1. intermetallic VIr<sub>2</sub>Zn (space group P4/mmm, #123), at 4 GPa: PET-MAD-S 1.6 (machine-learned potential) lowest zone-center optical phonon frequency (negative if imaginary) 91.88 cm⁻¹
2. ruthenium palladium nickel germanide RuPdNi<sub>2</sub>Ge<sub>2</sub> (space group P4mm, #99): PBEsol lowest zone-center optical phonon frequency (negative if imaginary) 106.8 cm⁻¹, e-ph resistivity at 300 K (I ∥ ab) 66.36 μΩ-cm, c-axis electron-phonon resistivity at 300 K 64.41 μΩ-cm, λ 0.399, electronic mean free path at T = 300 K 3.450 nm